Computed values

(101) face of α-cristobalite (SiO₂) bearing 4.9 single silanols (≡Si–OH) per square nanometre, reaction O-SiH2(NHtBu)* + iPrOH → O-SiH2(OiPr)* + tBuNH2 (co-reactant's ligand exchange; following O-H* + SiH2(NHtBu)2 → O-SiH2(NHtBu)* + tBuNH2; the grafted Si is bonded to one O of the surface), 1.63 nm² cell by RPBE//r2SCAN+rVV10 (remark: not checked against measurements) -> pre-reaction adsorption energy (negative = energetically favorable) -0.23 eV, reaction energy with reactants and products at infinite separation -0.37 eV, E_rxn at the preferred site among those considered (non-interacting reactants to non-interacting products) -0.43 eV
O vacancy in the interfacial region of orthorhombic HfO₂(100) on amorphous Al₂O₃, 5.9 Å into the orthorhombic HfO2 from interface 1, at a site bonded to 3 Hf by HISS (remark: one site in one model; a metastable level in HSE06; the defect moves or rebonds away from this site; the same calculation in HSE06 missed its lab check) -> ε(+2/+1) − E_VBM (orthorhombic HfO₂) 5.96 eV